Simulation summary

At the PBEsol level, K2PbSeTe (space group P21/m, No. 11) shows a mh* (harmonic average over directions) of 0.620 m0, a G_Hill of 5.95 GPa, a VRH-averaged elastic modulus E of 15.59 GPa, a Poisson's ratio (Hill) of 0.309, a longitudinal sound speed in the polycrystalline material of 2.297 km s⁻¹ and a polycrystalline transverse sound velocity of 1.208 km s⁻¹.
At the r2SCAN+D3(BJ)-ATM level, LuGaAl2Se6 (space group R3m, No. 160) shows a mh* (harmonic average over directions) of 0.528 m0.